| formula | case | theory | remark | result |
|---|---|---|---|---|
| a-SiO_x with x = 1.75 (simulation cell: Si40O70) | one He atom, at one cell's bottleneck, in a ring of 7 Si and 7 O atoms, centred 2.07 Å from the nearest atom of the undisturbed glass, closest contact He to O 2.28 Å | rev-vdW-DF2 on r2SCAN+rVV10 geometries | not checked against measurements; the glass is a bond-switching model | bottleneck energy of the easiest permeation path through the glass, relative to the permeant in vacuum 0.46 eV |
| amorphous phase of Y2Si2O7 | one triplet O2 molecule, at one cell's bottleneck, centred 1.75 Å from the nearest atom of the undisturbed glass, closest contact O to O 2.23 Å | r2SCAN on r2SCAN+rVV10 geometries | not checked against measurements; a learned potential made the glass; bonds of the glass change; the search can miss sites where the gas takes an electron or reacts; what the saddle joins is unconfirmed; the barrier is only a lower bound for its path; the gas is partly an ion, which semilocal DFT favours; some of the gas's spin passes to the glass; one of the path's saddles is unconfirmed, so the barrier may be too low; a lower path may be missing | bottleneck energy of the easiest permeation path through the glass, relative to the permeant in vacuum 3.01 eV; diffusion energy barrier ΔE_diff (top of the easiest pathway through the glass, with the lowest-energy site as zero) 2.49 eV |
| amorphous phase of GeSe2 | one HF molecule, at one cell's bottleneck, in a ring of 10 Ge and 10 Se atoms, centred 2.55 Å from the nearest atom of the undisturbed glass, closest contact H to Se 2.11 Å | r2SCAN+rVV10 | not checked against measurements; a learned potential made the glass | bottleneck energy of the easiest permeation path through the glass, relative to the permeant in vacuum -0.01 eV; diffusion energy barrier ΔE_diff (top of the easiest pathway through the glass, with the lowest-energy site as zero) 0.44 eV; zero-point energy (ZPE) correction to the energy barrier for permeation 0.05 eV |
| amorphous phase of TiSi2O6 | one CO molecule, at one cell's bottleneck, in a ring of 3 Ti, 4 Si and 7 O atoms, centred 1.93 Å from the nearest atom of the undisturbed glass, closest contact C to O 2.40 Å | r2SCAN+rVV10 | not checked against measurements; a learned potential made the glass | bottleneck energy of the easiest permeation path through the glass, relative to the permeant in vacuum 0.75 eV; diffusion energy barrier ΔE_diff (top of the easiest pathway through the glass, with the lowest-energy site as zero) 1.16 eV; zero-point energy (ZPE) correction to the energy barrier for permeation 0.05 eV |
| amorphous GeO2 | one HF molecule | rev-vdW-DF2 on r2SCAN+rVV10 geometries | not checked against measurements; a learned potential made the glass; in some cells a lower path may be missing, or the gas reacts beyond the saddle, or one of the path's saddles is unconfirmed, so the barrier may be too low | median percolation barrier for permeation through 5 glass cells, each measured from the free gas -0.02 eV; 5-cell median of the bottleneck energy on the easiest diffusion path through the glass, relative to the most stable site 0.60 eV |